Compound  Method  Ideal work of separation [J/m2]  Closest atomic contact across the interface [Å]  Interface dipole (ID) [eV]
MgI$_{2}$ (0001)/SrSiO$_{3}$ (10$\bar{1}$)  r²SCAN+rVV10  0.203  3.06  -0.135